Q: What does rVV10 give for MgIn$_2$Cl$_4$ [C2/m]?
A: The average volume per atom is 26 Å³ per atom.

Q: What does DFT-r2SCAN give for Sn5C3 [I-42m]?
A: The crystallographic density D$_x$ is 6.524 g/cm3, the average distance from each atom to its closest neighbor is 2.292 Å, the length of lattice vector a is 5.480 Å, the lattice constant c is 10.67 Å and the average distance from the Sn site to its first coordination shell is 2.367 Å.

Task: estimate the GAM result for CaZn$_2$TeO$_6$ [R3].
Answer: conduction-band effective mass 0.34 m₀

Q: What does DFT (LDA) give for HfTaB$_4$ [P6/mmm]?
A: The density of states N(E) averaged over approximately E$_F$ ± 0.2 eV is 0.204 states/eV per atom.

Q: What does mBEEF give for Sr$_2$AgGa$_3$ [Pmm2] (remark: doubtful: it includes the strain energy of another functional's geometry)?
A: The ΔE$_f$ is -0.5 eV atom⁻¹.

Q: What does DFT-r2SCAN give for Li$_2$MgCl$_4$ [Cmmm]?
A: The mean electronic dielectric constant ε$_∞$ is 2.738 and the polarization-averaged long-wavelength refractive index is 1.655.

Q: What does DFT-PBEsol give for CaNi$_2$P$_2$ [I4/mmm] (remark: without LO-TO splitting)?
A: The highest-frequency Γ mode without LO–TO splitting is 379 1/cm.

Task: estimate the DFT (LDA) result for LuZrPd2Sb2 [P-3m1] (on the lattice of LaZrPd2Sb2).
Answer: density of states N(E) averaged over approximately E$_F$ ± 0.2 eV 0.619 states/eV per atom

Q: What does DD-RSH-CAM give for NO2 [Im-3] (at 2 GPa)?
A: The calculated electronic band gap is 7.5 eV.

Q: What does LAK give for Zr$_3$CuPd$_2$Al$_3$ [P-62m]?
A: The density of states N(E) averaged over approximately E$_F$ ± 0.2 eV is 0.450 states/eV per atom.

Task: estimate the DFT-r2SCAN result for Tl$_2$SnPbBr$_6$ [R3].
Answer: ε(0) 34

Q: What does DFT (LDA) give for Sc$_2$In$_2$N [R-3m]?
A: The density of states N(E) averaged over approximately E$_F$ ± 0.2 eV is 0.589 states/eV per atom.